{"compound": "O6 Pd1 V2 Zn1", "space_group": "C2/m, No. 12", "method": "r²SCAN+U", "computed VBM–CBM gap [eV]": 0.00}
{"compound": "N6 Sn1 W3 Zr1", "space_group": "P-3, No. 147", "method": "r²SCAN+rVV10", "computed VBM–CBM gap [eV]": 0.00}